Calculated properties

r2SCAN+U run on Li2PbNpCl8 (P-1) finished: mean Bader charge (Li) = 0.90 e, mean Bader charge (Pb) = 1.37 e, mean Bader charge (Np) = 2.36 e, mean Bader charge (Cl) = -0.69 e
r²SCAN run on CrWTa2 (Fm-3m) finished: mean Bader charge (Ta) = 0.55 e, mean Bader charge (W) = -1.14 e, mean Bader charge (Cr) = 0.04 e
r²SCAN run on TiNdGe (P4/nmm) finished: mean Bader charge (Nd) = 1.19 e, mean Bader charge (Ti) = 0.90 e, mean Bader charge (Ge) = -2.09 e
r²SCAN run on PtNiHfSc (F-43m) finished: mean Bader charge (Sc) = 1.61 e, mean Bader charge (Hf) = 1.64 e, mean Bader charge (Ni) = -1.06 e, mean Bader charge (Pt) = -2.19 e
r²SCAN run on BiNiMg4 (Immm) finished: mean Bader charge (Mg) = 1.40 e, mean Bader charge (Ni) = -3.13 e, mean Bader charge (Bi) = -2.46 e
r²SCAN run on LiAsF6·H2O (Imma) finished: mean Bader charge (Li) = 0.92 e, mean Bader charge (H) = 0.63 e, mean Bader charge (As) = 3.28 e, mean Bader charge (O) = -1.24 e, mean Bader charge (F) = -0.70 e
r2SCAN+U run on MgMnSe2O8 (I-4m2) finished: mean Bader charge (Mg) = 1.81 e, mean Bader charge (Mn) = 1.66 e, mean Bader charge (Se) = 2.99 e, mean Bader charge (O) = -1.18 e
r²SCAN run on MnRh6Cu (P4/mmm) finished: mean Bader charge (Mn) = 0.93 e, mean Bader charge (Rh) = -0.20 e, mean Bader charge (Cu) = 0.27 e